| Compound | Space group | System | Functional | Remark | Result |
|---|---|---|---|---|---|
| bare, unpassivated (10-10) AlN | - | surface Al atom (bonded to 3 N, and to N of the adsorbate; 0.1 Å above the adsorbate-free surface's top heavy atom) beside intact adsorbed SiMe3(NMe2), surface concentration Γ = 1.08 nm⁻² | r2SCAN on r2SCAN+rVV10 geometries | at best metastable, as a reacted form is lower | Bader charge of Al (ground state) 2.40 e; Bader charge of Al (with the core hole, counting its charge) 2.65 e |
| α-Al2O3 | R-3c, no. 167 | complex formed by interstitial H and the Al vacancy, charge -2, atom: Al with 6 O at 1.84 to 1.98 Å, 2.5 Å from the defect | r²SCAN | - | Bader charge of Al (ground state) 2.51 e; change in the Bader charge of Al (from the perfect crystal) 0.00 e |
| bare, unpassivated (110) RuAl | - | surface Al atom (bonded to 6 Ru and 2 Al, and to 2 F of the adsorbate; 0.2 Å above the adsorbate-free surface's top heavy atom) beside reacted SF6 (split into F3S (on Ru), 2 × F (on Al and Ru) and F (on Al)), surface concentration Γ = 1.00 nm⁻² | r2SCAN on r2SCAN+rVV10 geometries | other products may be lower | Bader charge of Al (ground state) 2.11 e; Bader charge of Al (with the core hole, counting its charge) 1.21 e |